Simulation summary

Compound	Case	Theory	Remark	U_eff (q = 0) [eV]
N on Si's site near the interface of SiO2 on Si(001)	2.9 Å into the Si from interface 2, at a site bonded to 4 Si	DFT-r2SCAN	one site in one model; the same calculation in HSE06 missed its lab check	0.72